When an O atom (neighbours Ga at 1.80 Å (which has 4 O), Ga at 1.86 Å (4 O), Zn at 2.05 Å (5 O); 3.01 Å from the defect) at an O vacancy (charge 0; the missing O was bonded to 1 In and 2 Ga; nearest metals Ga at 1.8 Å, In at 1.8 Å, Ga at 2.8 Å, Ga at 3.3 Å and Zn at 3.3 Å) in amorphous In-Ga-Zn-O (In:Ga:Zn = 1:3:2) (broadening of 1 eV, energy axis shifted so the ZnO peak matches experiment) is calculated with r2SCAN with a full core hole (remark: such values missed their lab check; a learned potential made the glass), the O K-edge XANES onset energy at σ = 0.25 Mb is 531.71 eV, the centroid energy of the O K-edge absorption spectrum between 528 and 548 eV is 539.21 eV, the O K-edge XAS peak position (1st of 4 peaks) is 534.9 eV, the hν at the 2nd of 4 O K-edge absorption maxima is 538.5 eV, the position of the 3rd of 4 oxygen K-edge X-ray absorption peaks is 540.8 eV and the photon energy of the 4th of 4 absorption maxima at the oxygen K edge is 545.8 eV.
We ran ωB97X-D3(BJ) on the reactant complex of the gas-phase abstraction Rh(EtCp)(CO)2 + Br → Rh(cyclo[C(CHCH3)CHCHCHCH])(CO)2 + HBr (spin doublet) and found that its entropy relative to the separated reactants at 298 K and 1 bar is -121.3 J/(mol K), its Rh–Br bond length (additional bond between the reactants) is 2.72 Å, its Rh-Br Mayer bond order (extra bond between the reactants) is 0.69, its Hirshfeld charge of the first reactant fragment is 0.42 e and its integrated spin density on the atoms of reactant 1 is 0.71.
We ran r2SCAN on zirconium mononitride (ZrN) (space group Fm-3m, no. 225) (under [111] uniaxial tensile stress) (remark: past the first instability in r2SCAN) and found that its minimum eigenvalue of the acoustic tensor at 20% tensile strain is 11.4 GPa, its minimum eigenvalue of the acoustic tensor at 22.5% tensile strain is -13.8 GPa, its minimum eigenvalue of the acoustic tensor at 25% tensile strain is -38.2 GPa and its minimum eigenvalue of the acoustic tensor at 37.5% tensile strain is -127.2 GPa.
When the reaction MoO2Cl2* → MoO2Cl* + Cl* on Si-terminated Mo3Si(110) precovered with 17.7 Mo per nm² (1.35 nm² cell) is calculated with harmonic transition-state theory on rev-vdW-DF2 (remark: this method missed its lab check on clean surfaces' barriers; an adsorbed state may be short-lived; it may split as it lands; may be too fast, as any rise to the separated fragments isn't counted), the log10 of the forward rate coefficient in s⁻¹ at 200 °C is 12.0, the log10 of the forward rate coefficient in s⁻¹ at 300 °C is 12.1 and the log10 of the forward rate coefficient in s⁻¹ at 400 °C is 12.2.
We ran PBEsol on HSE06 geometries on F on O's site next to Hf on La's site in hexagonal La2O3 (space group P-3m1) (charge -1, spin 1/2, on the O site with 6 La at a mean 2.73 Å, about C1 symmetry, nucleus: La with 7 O at 2.32 to 2.73 Å, 3.85 Å from the atom with the most spin) (remark: the cell is far too small for this state) and found that its Voronoi spin population of the atom is 0.006 electrons.
We ran PBEsol (partly with r2SCAN force constants) + T-matrix and Boltzmann transport on a zinc interstitial (Zn_i) in gallium antimonide (GaSb) (charge state q = 0) (remark: the same calculation in r2SCAN missed its lab check; from a small supercell, whose images affect the defect strongly; the host's gap nearly or wholly closes in this functional) and found that its critical defect density n_c for a 10% loss of lattice thermal conductivity (LTC) at room temperature is 4.3e+18 per cm³ and its critical defect density n_c for a 50% loss of lattice thermal conductivity (LTC) at room temperature is 9.7e+19 per cm³.
When the surface reaction AlH(CH3)2(ad) → AlH(CH3)(ad) + CH3(ad) on Al-terminated RuAl(100) after deposition of 14.9 Al atoms/nm² (simulation cell of 1.07 nm² in the surface plane) is calculated with RPBE//rev-vdW-DF2 (remark: the barrier may be too high, as the path starts above the reactants' lowest state; the layer is metastable; further bonds break past the saddle), the energy barrier for the surface reaction from the adsorbed initial state is 0.70 eV, the reverse reaction barrier with respect to separately adsorbed products is 0.64 eV, the E_TS relative to the gas-phase reactant is -0.25 eV and the transition-state destabilisation relative to the clean surface, both energies referenced to the gas (positive = less stable) is 0.35 eV.
We ran r2SCAN on HSE06 geometries on a defect pair of substitutional carbon on the nitrogen site and a boron monovacancy (C_N–V_B) in boron nitride (BN) (space group F-43m, no. 216) (charge 0, spin 1, about C3v symmetry, nucleus: N with 3 B at 1.53 Å, with the most spin, mean of 3 alike) and found that its e²Qq/h (¹⁴N) is 1.97 MHz and its Voronoi spin population of the atom is 0.541 electrons.